First-principles data

r2SCAN+rVV10+SOC predicts that the (11-20) C3HfNbV surface in P3m1 (6.2 Å thick) has a DOS within ~0.2 eV of E_F of 0.386 states/eV per atom.
PBEsol predicts that substitutional Ti on the Zr site (Ti_Zr) in AsAuZr4 in P4/mcc (1/16 substitution) has a substitutional energy of 0.47 eV.
r2SCAN+D3(BJ) predicts that a neutral Te-on-Se antisite (next to 3 Hf) in HfZrSe2Te2 in P-3m1 (48-atom cell) has a DOS within ~0.4 eV of E_F of 0.157 states/eV per atom.
PBEsol gives the (11-20) BrCuO2 surface in R-3m (6.3 Å thick) a DOS within ~0.2 eV of E_F of 0.674 states/eV per atom and a largest local spin magnetic moment μ_spin of 0.000 μB.